Simulation summary

## NaKSb2O6 [R3]
SevenNet-0 (machine-learned potential) results
Voigt–Reuss–Hill shear modulus: 26.53 GPa
Young's modulus E in the Hill approximation: 64.65 GPa
C11: 157.8 GPa
C12: 67.07 GPa
C13: 4.78 GPa
C33: 24.82 GPa

## Ba2ZrTiO6 [P4/mmm], -0.8% uniaxial strain along [110]
r²SCAN results
calculated direct gap Eg,dir: 2.396 eV

## CdZnSe2 [Cm]
revTPSS results
conduction-band effective mass: 0.09 m_0

## BSb [F-43m]
PBE results
ρ_calc: 5.981 g cm⁻³
average distance from each atom to its closest neighbor: 2.286 angstrom
a-axis lattice constant: 5.280 angstrom
average nearest-neighbor distance at the 4-coordinate Sb site: 2.286 angstrom

## Sn2Zr2S7Se [P3m1], at p = 1 GPa
r²SCAN+D3(BJ) results
a-axis lattice constant: 3.664 angstrom
unit cell dimension c: 23.34 angstrom
ρ_calc: 4.426 g cm⁻³
average distance from each atom to its closest neighbor: 2.570 angstrom
distance from selenium to the closest atom in its first coordination shell: 2.677 angstrom
distance from Se to its farthest first-shell neighbor: 2.677 angstrom

## beta-Hg2MoO4 [P21/c], +1.6% uniaxial strain along [001]
rev-vdW-DF2 results
hole effective mass (harmonic mean over directions): 0.802 m_0

## MoRu4NbC6 [P-6m2]
PET-OMat-S (machine-learned potential) results
incompressibility: 316 GPa

## SnPbS2 [Cm]
rev-vdW-DF2 results
d_min(Pb–any atom): 2.913 angstrom

## GeSnO3 [Amm2], at p = 5 GPa
PBE results
a-axis lattice constant: 3.956 angstrom
b lattice parameter: 5.766 angstrom
unit cell dimension c: 5.792 angstrom
ρ_calc: 6.016 g cm⁻³
average distance from each atom to its closest neighbor: 1.970 angstrom
distance from tin to the closest atom in its first coordination shell: 1.992 angstrom

## VTiO3 [R-3]
PBEsol results
remark: not the ground state
largest local magnetic moment (spin contribution): 1.277 Bohr magnetons

## WTaS2Se2 [P3m1]
PBE+D3(BJ) results
cell volume per atom: 19.3 A^3/atom

## SnPbLi2 [P4/mmm], -1.5% [110] uniaxial strain
vdW-DF-cx results
calculated energy gap: 0.00 eV